crystal, system, method, remark, result
the gas-phase oxidative addition RhH(PF3)3 + HCl → RhH2Cl(PF3)3, -, ωB97X-D3(BJ), -, Cl–H distance in the product (broken bond) 2.99 angstrom; MBO of the broken Cl–H bond in the product 0.00; length of the newly formed Rh–Cl bond in the product 2.42 angstrom; MBO of the newly formed Rh–Cl bond in the product 0.80; length of the newly formed Rh–H bond in the product 1.58 angstrom; MBO of the newly formed Rh–H bond in the product 0.79
OH⁻-induced Si–O bond scission in Si(CH3)(OH)2–OSiH3 (low-k OSG cluster model) in aqueous solution, "with 2 extra explicit water molecules and 1 M etchant, via an associative route", r2SCAN-D4/SMD//B3LYP-D4, this method missed its lab check; the change with temperature is unreliable, log10 of the Eyring rate constant per bond (s⁻¹) at 80 °C and 1 M etchant 4.7